First-principles data

With ωB97M-V//ωB97X-D3(BJ), we obtain for the gas-phase reaction Zr(N(CH3)2)4 + cyclo[CH2SiH2CH2SiH2] → Zr(CH2SiH2CH2SiH2N(CH3)2)(N(CH3)2)3 (second reactant: a molecular model of a carbosilane ring of two Si; surface modeled: a low-k organosilicate) (remark: another of the model's groups binds in the highest saddle, which may lie too low) a Eckart tunneling factor at the highest transition state (100 °C) of 1, a Eckart tunneling factor at the highest transition state (200 °C) of 1, a Eckart tunneling factor at the highest transition state (300 °C) of 1 and a Eckart tunneling factor at the highest transition state (400 °C) of 1.

With ωB97M-V//ωB97X-D3(BJ), we obtain for the gas-phase reaction Hf(CH3O)(MeCp)2(CH3) + cyclo[CH2SiH2CH2SiH2] → Hf(CH2SiH2CH2SiH2CH3)(CH3O)(MeCp)2 (second reactant: a molecular model of a carbosilane ring of two Si; surface modeled: a low-k organosilicate) (remark: another of the model's groups binds in the highest saddle, which may lie too low) a Eckart tunneling factor at the highest transition state (100 °C) of 1, a Eckart tunneling factor at the highest transition state (200 °C) of 1, a Eckart tunneling factor at the highest transition state (300 °C) of 1 and a Eckart tunneling factor at the highest transition state (400 °C) of 1.

Calculations on the gas-phase silylation Ir(EtCp)(chd) + SiH4 → Ir(SiH3)(chd) + EtCpH (EtCpH: 1-ethylcyclopentadiene, chd: 1,3-cyclohexadiene) with ωB97M-V//ωB97X-D3(BJ) yield a Eckart tunneling factor at the highest transition state (100 °C) of 1, a Eckart tunneling factor at the highest transition state (200 °C) of 1, a Eckart tunneling factor at the highest transition state (300 °C) of 1 and a Eckart tunneling factor at the highest transition state (400 °C) of 1.

Calculations on the gas-phase formation of AlClF$_{2}$ and HF from AlF$_{3}$ and HCl by protonolysis with ωB97M-V//ωB97X-D3(BJ) yield a Eckart tunneling factor at the highest transition state (100 °C) of 1, a Eckart tunneling factor at the highest transition state (200 °C) of 1, a Eckart tunneling factor at the highest transition state (300 °C) of 1 and a Eckart tunneling factor at the highest transition state (400 °C) of 1.

Calculations on the gas-phase formation of MoO$_{2}$(HCOO)Br and HBr from MoO$_{2}$Br$_{2}$ and HCOOH by protonolysis with ωB97M-V//ωB97X-D3(BJ) yield a Eckart tunneling factor at the highest transition state (100 °C) of 1, a Eckart tunneling factor at the highest transition state (200 °C) of 1, a Eckart tunneling factor at the highest transition state (300 °C) of 1 and a Eckart tunneling factor at the highest transition state (400 °C) of 1.

Calculations on the gas-phase reaction SiCl3(CH2CH2CH3) + SiH3NHSiH3 → SiCl2(N(SiH3)2)(CH2CH2CH3) + HCl (second reactant: a molecular model of an imide bridge; surface modeled: silicon nitride) with ωB97M-V//ωB97X-D3(BJ) yield a Eckart tunneling factor at the highest transition state (100 °C) of 1, a Eckart tunneling factor at the highest transition state (200 °C) of 1, a Eckart tunneling factor at the highest transition state (300 °C) of 1 and a Eckart tunneling factor at the highest transition state (400 °C) of 1.

Calculations on TaI$_{5}$ + SiH$_{3}$N(CH$_{3}$)$_{2}$ → Ta(N(CH$_{3}$)$_{2}$)I4 + SiH$_{3}$I (ligand exchange, gas phase) with ωB97M-V//ωB97X-D3(BJ) yield a Eckart tunneling factor at the highest transition state (100 °C) of 1, a Eckart tunneling factor at the highest transition state (200 °C) of 1, a Eckart tunneling factor at the highest transition state (300 °C) of 1 and a Eckart tunneling factor at the highest transition state (400 °C) of 1.

With ωB97M-V//ωB97X-D3(BJ), we obtain for the gas-phase silylation Cu(iPr-amd) + Si2H6 → Cu(SiH3) + SiH3N(C(CH3)(NCH(CH3)2))(CH(CH3)2) (iPr-amd: N,N'-diisopropylacetamidinate) a Eckart tunneling factor at the highest transition state (100 °C) of 1, a Eckart tunneling factor at the highest transition state (200 °C) of 1, a Eckart tunneling factor at the highest transition state (300 °C) of 1 and a Eckart tunneling factor at the highest transition state (400 °C) of 1.

With ωB97M-V//ωB97X-D3(BJ), we obtain for the gas-phase reaction Ru(C2H5)Cp(CO) + Si(OH)(NH2)3 → RuH(OSi(NH2)3)(C2H5)Cp(CO) (second reactant: a molecular model of a silanol on nitride; surface modeled: silicon nitride) a Eckart tunneling factor at the highest transition state (100 °C) of 2.2, a Eckart tunneling factor at the highest transition state (200 °C) of 1.6, a Eckart tunneling factor at the highest transition state (300 °C) of 1.4 and a Eckart tunneling factor at the highest transition state (400 °C) of 1.3.

With ωB97M-V//ωB97X-D3(BJ), we obtain for the gas-phase reaction HfI4 + Si(OSiH3)3 → HfI3 + SiI(OSiH3)3 (second reactant: a molecular model of an E′ centre, which is a threefold Si with an unpaired electron; surface modeled: silica) (remark: another of the model's groups binds in the highest saddle, which may lie too low) a Eckart tunneling factor at the highest transition state (100 °C) of 1, a Eckart tunneling factor at the highest transition state (200 °C) of 1, a Eckart tunneling factor at the highest transition state (300 °C) of 1 and a Eckart tunneling factor at the highest transition state (400 °C) of 1.

With ωB97M-V//ωB97X-D3(BJ), we obtain for the gas-phase oxygen transfer MoO2(acac)2 + CO → MoO(acac)2 + CO2 (acac: acetylacetonate) (remark: spin-contaminated) a Eckart tunneling factor at the highest transition state (100 °C) of 2.3, a Eckart tunneling factor at the highest transition state (200 °C) of 1.6, a Eckart tunneling factor at the highest transition state (300 °C) of 1.4 and a Eckart tunneling factor at the highest transition state (400 °C) of 1.3.

Calculations on the gas-phase protolysis RuCp2 + N2H4 → Ru(NH2NH)Cp + CpH with ωB97M-V//ωB97X-D3(BJ) yield a Eckart tunneling factor at the highest transition state (100 °C) of 1, a Eckart tunneling factor at the highest transition state (200 °C) of 1, a Eckart tunneling factor at the highest transition state (300 °C) of 1 and a Eckart tunneling factor at the highest transition state (400 °C) of 1.

Calculations on the gas-phase reaction Hf(CH3)2Cp2 + cyclo[NHSiH2NHSiH2] → Hf(NHSiH2NHSiH2CH3)(CH3)Cp2 (second reactant: a molecular model of a silazane ring of two Si; surface modeled: silicon nitride) with ωB97M-V//ωB97X-D3(BJ) yield a Eckart tunneling factor at the highest transition state (100 °C) of 1, a Eckart tunneling factor at the highest transition state (200 °C) of 1, a Eckart tunneling factor at the highest transition state (300 °C) of 1 and a Eckart tunneling factor at the highest transition state (400 °C) of 1.

Calculations on the gas-phase reaction H2O + SiF(OSiH3)3 → HF + Si(OH)(OSiH3)3 (second reactant: a molecular model of a fluoride; surface modeled: silica) with ωB97M-V//ωB97X-D3(BJ) yield a Eckart tunneling factor at the highest transition state (100 °C) of 1.2, a Eckart tunneling factor at the highest transition state (200 °C) of 1.1, a Eckart tunneling factor at the highest transition state (300 °C) of 1.1 and a Eckart tunneling factor at the highest transition state (400 °C) of 1.

Calculations on the gas-phase ligand exchange Ir(C2H4)2Cp + AlCl3 → Ir(C2H4)2Cl + AlCpCl2 with ωB97M-V//ωB97X-D3(BJ) yield a Eckart tunneling factor at the highest transition state (100 °C) of 1, a Eckart tunneling factor at the highest transition state (200 °C) of 1, a Eckart tunneling factor at the highest transition state (300 °C) of 1 and a Eckart tunneling factor at the highest transition state (400 °C) of 1.

Calculations on the gas-phase metathesis of RuCl4 with SiH3N(CH3)2 to form Ru(N(CH3)2)Cl3 and SiH3Cl with ωB97M-V//ωB97X-D3(BJ) (ωB97X-V for some structures) yield a Eckart tunneling factor at the highest transition state (100 °C) of 1, a Eckart tunneling factor at the highest transition state (200 °C) of 1, a Eckart tunneling factor at the highest transition state (300 °C) of 1 and a Eckart tunneling factor at the highest transition state (400 °C) of 1.